Calculated properties

According to DFT-LDA, Cd2SnSSe2 (P-3m1, #164) has a formation energy of -0.5 eV per atom.

At the HSE06 hybrid DFT level, In2AlAs3 (I4/mmm) shows a formation energy of -0.1 eV per atom.

According to DFT (PBEsol), MnAl2Si (P63/mmc, #194) has a formation energy of -0.3 eV per atom.

According to PET-OMat-S (machine-learned potential), ordered SrMgZn0.5Hg1.5Si2 (Cm, #8) has a formation energy of -0.2 eV per atom.

At the r2SCAN meta-GGA level, CrPt2 (Immm) (remark: not the ground state; doubtful) shows a formation energy of -0.1 eV per atom.

At the PET-MAD-S 1.6 (machine-learned potential) level, Ag2ZnSc2S5 (Cm) shows a formation energy of -1.2 eV per atom.

According to PET-OMat-S (machine-learned potential), Ni4In3Sn3 (P3m1, #156) has a formation energy of -0.1 eV per atom.

At the HSE06 hybrid DFT level, Ba6Mo2N6O (R-3) shows a formation energy of -1.0 eV per atom.

At the DFT (PBEsol) level, V6CuCo (Pm-3, #200) shows a formation energy of -0.1 eV per atom.

At the N12 level, In5PBi2Sb2 (I-4m2, #119) (remark: doubtful: it includes the strain energy of another functional's geometry) shows a formation energy of 0.0 eV per atom.

At the optPBE-vdW level, Cu4Ag3In3Sn2 (R3m) (remark: doubtful: it includes the strain energy of another functional's geometry) shows a formation energy of 0.1 eV per atom.

At the mBEEF level, Al2Sn2O7 (C2/c) (remark: doubtful: it includes the strain energy of another functional's geometry) shows a formation energy of -2.4 eV per atom.

According to DFT-LDA, BaAlBr6 (Fm-3m, #225) has a formation energy of -1.5 eV per atom.

According to SevenNet-0 (machine-learned potential), LaMg2Si2 (P-3m1, #164) has a formation energy of -0.3 eV per atom.

At the DFT (PBEsol) level, Hg2SiS4 (I-42m, #121) shows a formation energy of -0.4 eV per atom.

At the r2SCAN meta-GGA level, Ni3O (P6322, #182) (remark: doubtful) shows a formation energy of -0.1 eV per atom.